First-principles data

HSE06 (relaxed in HSE06) gives interstitial O2 in amorphous Ga-Zn-O (Ga:Zn = 5:1) (at the edge of a void, where it stays an S = 1 O2 molecule at net charge 0, neither O attached to a metal, electron chemical potential at the CBM, O2 gas reservoir) (remark: a learned potential made the glass; not checked against measurements, and a related check on crystals missed; without dispersion; one site in one model) an E^f (q = 0) of 1.04 eV, an E^f (q = -1) of -0.04 eV and an E^f (q = -2) of -0.66 eV.
HSE06 predicts that F interstitial in 3:2:1 (In:Ga:Zn) amorphous In-Ga-Zn oxide (site where it relaxes to a fluoride ion in charge state -1, F coordinated to two In atoms at 2.18 and 2.38 Å, EF at the CBM, relative to ½F2) (remark: a learned potential made the glass; not checked against measurements; one site in one model) has an E^f (q = -1) of -2.81 eV.